Formula & Symmetry & System & Method & Distance from the W atom to its nearest neighbour, Sb (charge -1) [Å] & Displacement of the W atom from the lattice site (charge -1) [Å] \\
\hline
AlGaSb$_2$ & P-4m2, #115 & tungsten substituting for aluminum (W$_\text{Al}$), alloy with an ordered atomic arrangement & HSE06 hybrid DFT & 2.61 & 0.02 \\